Compound; Space group; System; Method; Remark; Result
F⁻-induced Si–C bond scission in SiF₃–CH₃ (low-k SiCOH cluster model) in aqueous solution; -; no further explicit waters, etchant at 1 mol/L, associative path; r²SCAN-D4/SMD//B3LYP-D4; "this method missed its lab check; the change with temperature is unreliable; rough, as its top isn't a saddle; B3LYP-D4 and ωB97M-V disagree, so the saddle may be misplaced; with so few waters the barrier may be far off"; per-bond log10 TST rate (rate in s⁻¹) for 1 M etchant at T = 80 °C -22.4
water-induced Ge–O bond scission in aqueous GeH(SiH₃)₂-OH (a molecular model of SiGe); -; neat H₂O, associative path, 3 added explicit H₂O; B3LYP-D4/C-PCM; this method missed its lab check; G(top) − G(bottom) at 25 °C for the two points that set the ωB97M-V barrier 93.7 kJ/mol
NbN; Fm-3m; (110) equi-biaxial tensile straining with free Poisson relaxation perpendicular to the plane; r²SCAN; in r2SCAN the structure is unstable, or nearly so, even before it's strained; "volumetric strain under a biaxial strain of 20% 25.9 %; volumetric strain under a biaxial strain of 22% 29.6 %; volumetric strain under a biaxial strain of 24% 33.6 %; volumetric strain under a biaxial strain of 26% 37.1 %; volumetric strain under a biaxial strain of 28% 40.5 %; volumetric strain under a biaxial strain of 30% 43.8 %"
hydroxylated α-cristobalite SiO₂(101) (single silanols, 4.9 OH/nm²); -; "reaction O-Al(NMe2)2* + H2O → O-Al(NMe2)(OH)* + HNMe2 (co-reactant's ligand exchange; following O-H* + Al(NMe2)3 → O-Al(NMe2)2* + HNMe2; the grafted Al is bonded to one O and one OH of the surface), 1.63 nm² surface cell"; HSE06-D3(BJ)//r²SCAN+rVV10; "r2SCAN+rVV10 missed its lab check on barriers; a barrierless path may exist"; "energy barrier relative to the adsorbed reactants 0.02 eV; ETS relative to the separated reactants -0.78 eV; E(TS) − E(adsorbed products) 1.01 eV"